Computed values

At the DFT (PBEsol) level, lead titanate (P4mm, No. 99) (ε_biax = +3.6% in the (100) plane) shows a calculated electronic band gap of 1.61 eV.
According to PET-OMat-S (machine-learned potential), VNbSiN (R3m, No. 160) (at 6 gigapascals) has an atomic volume of 12.4 Å³ per atom.
According to DFT (r2SCAN), Ru2CoNiAl4 (Cmmm, No. 65) (-3% equibiaxial strain in (001), other strain components zero) has a mean density of states in a window of roughly ±0.2 eV centred on EF of 0.419 states/eV per atom, a strain energy per atom of 36.66 meV atom⁻¹ and a half-trace of the in-plane stress tensor (compression negative) of -16.53 GPa.
At the rev-vdW-DF2 level, potassium metasilicate (C2/c, No. 15) (fixed K2CO3 cell) shows an electron effective mass m* of 0.53 m_0.
According to PET-OMat-S (machine-learned potential), LaNi3 (R-3m, No. 166) (under uniaxial strain of -1% in the [1-100] direction) has a strain energy per atom of 0.516 meV atom⁻¹ and a σ (uniaxial, tension positive) of -1.087 GPa.
According to DFT-LDA, Li2ZnSnS4 (I-42m) (-1.5% uniaxial strain along [100]) has an atomic volume of 20.1 Å³ per atom.
At the DFT (PBEsol) level, B2 ErZn (Pm-3m, No. 221) shows a mean density of states in a window of roughly ±0.2 eV centred on EF of 2.349 states/eV per atom, a Fermi velocity averaged over the Fermi surface of 1.238 10⁵ m/s, a near-EF spin polarization of -74.91 % and a largest on-site spin moment of 2.435 μB.
According to rev-vdW-DF2, In2Sn2O7 (Fd-3m, No. 227) has a harmonic average of the effective mass of holes over crystal directions of 1.016 m_0.
According to PET-OMat-S (machine-learned potential), antiperovskite Cr3GaN (ε_biax = +2% in the (001) plane) has an atomic volume of 11.5 Å³ per atom.
According to DFT-LDA, LiBe2SiGe (P4/nmm) (-1% biaxial strain in the (001) plane) (remark: doubtful) has a mean density of states in a window of roughly ±0.2 eV centred on EF of 0.194 states/eV per atom.
According to hybrid DFT (HSE06), TiSi2C3 (P3m1, No. 156) (ε_biax = -0.75% in the (0001) plane) has a calculated minimum vertical band gap of 1.865 eV.
According to PET-MAD-S 1.6 (machine-learned potential), LiAgH2 (I41/amd) (remark: doubtful: it relaxed to a cell whose proportions differ from the given one's by over 8%) has an isotropic shear modulus μ (Hill approximation) of 24.04 GPa, an isotropic Young's modulus in the Voigt–Reuss–Hill (VRH) scheme of 61.77 GPa, an elastic stiffness coefficient c11 of 99.25 GPa, an elastic stiffness coefficient c12 of 37.66 GPa, an elastic stiffness coefficient c13 of 36.93 GPa and an elastic stiffness coefficient c33 of 45.67 GPa.
At the SevenNet-l3i5 (machine-learned potential) level, MnAlSn (P4/nmm, No. 129) shows a lowest zone-centre optic mode frequency (negative when imaginary) of 99.04 1/cm.
At the DFT (r2SCAN) level, rock-salt sodium bromide (Fm-3m, No. 225) shows an electron effective mass m* of 0.33 m_0.
According to AM05, Pt6GeSi2 (P31m, No. 157) (+2.25% equibiaxial strain in (0001), other strain components zero) has a mean density of states in a window of roughly ±0.2 eV centred on EF of 0.180 states/eV per atom.
At the DFT (PBEsol) level, MgZn3SnO6 (R3m, No. 160) (remark: doubtful: the gap is so narrow that the bands may be inverted) shows a harmonic average of the effective mass of holes over crystal directions of 0.493 m_0.